Calculated properties

WC gives cubic intermetallic Ti6NiPt [#210] (2 + 2 superlattice) a density of states within about 0.4 eV of the Fermi level of 1.323 states/eV per atom.

DFT (PBEsol) predicts that SrYLuH8 [Pmmm] (1 + 1 superlattice) has a formation energy of -0.41 eV per atom.

OFR2 gives tetragonal Rb2Cd2SbBi [#99] (remark: doubtful: it includes the strain energy of another functional's geometry) a formation energy of -0.41 eV per atom.

HSE06+D3 gives a sheet of Po3Bi2 (two layers, turned 180°, Po over Po) a theoretical smallest direct gap of 0.767 eV and a binding energy of the two layers of 0.187 J/m².

DFT (PBEsol) predicts that monoclinic ordered Hf0.5Ti0.5CoB3 [#12] (2 + 2 superlattice) has a formation energy of -0.78 eV per atom.

revPBE0 predicts that tetragonal AgCuCdSnSe2S2 [#81] (2 + 2 superlattice) has a median energy of the optical transitions of 5.611 eV.

SevenNet-0 (machine-learned potential) gives monoclinic Eu2HFCl2 [#11] (2 + 2 superlattice) a bulk modulus of 44 GPa.

r2SCAN+D3(BJ) predicts that rhombohedral TaSeS [#160] (1 + 1 superlattice) has a density of 7.685 g/cm³, a mean distance to the nearest neighbour of 2.508 Å, a lattice constant a of 3.422 Å, a lattice constant c of 18.66 Å, a mean distance from Se to its 3 nearest neighbours of 2.590 Å and a mean distance from S to its 3 nearest neighbours of 2.467 Å.

rev-vdW-DF2 gives rhombohedral niobium molybdenum selenide (NbMoSe4) [#160] (1 + 1 superlattice) a volume of 20.9 Å³ per atom.

DFT-LDA predicts that trigonal Hf6CN [#149] (remark: doubtful: it includes the strain energy of another functional's geometry) has a formation energy of -0.79 eV per atom.

SevenNet-l3i5 (machine-learned potential) gives FeCo4ZnGa2 [P4/mmm] a formation energy of -0.21 eV per atom.

rSCAN gives tetragonal ordered VCuAl0.5In0.5 [#99] (1 + 1 superlattice) (remark: doubtful: it includes the strain energy of another functional's geometry) a formation energy of -0.09 eV per atom.

r2SCAN meta-GGA gives Ir3PtCoNi [Pc] (2 + 2 superlattice) (remark: doubtful: it includes the strain energy of another functional's geometry) a formation energy of 0.08 eV per atom.

DFT (PBEsol) predicts that SnPbMg2Se2Te2 [P3m1] (1 + 1 superlattice) has a volume of 30.9 Å³ per atom.

BEEF-vdW gives orthorhombic intermetallic Zr2Al3 [#43] a volume of 18.7 Å³ per atom.

r2SCAN meta-GGA gives tetragonal intermetallic Ni2CuAuSn8 [#123] (2 + 2 superlattice) a formation energy of -0.04 eV per atom.